SrIn2S4 in I422, No. 97 | DFT-PBEsol | elastic constant C13 16.39 GPa | elastic constant C33 108.7 GPa | elastic constant C44 15.67 GPa | Poisson's ratio (Hill average) 0.265 | longitudinal speed of sound in a polycrystal 3.805 km/s | transverse speed of sound in a polycrystal 2.153 km/s
Ca2MgS3 in P-3m1, No. 164 | vdW-DF3-opt2 | elastic constant C13 40.08 GPa | elastic constant C33 119.0 GPa | elastic constant C44 48.35 GPa | Poisson's ratio (Hill average) 0.232 | longitudinal speed of sound in a polycrystal 6.802 km/s | transverse speed of sound in a polycrystal 4.018 km/s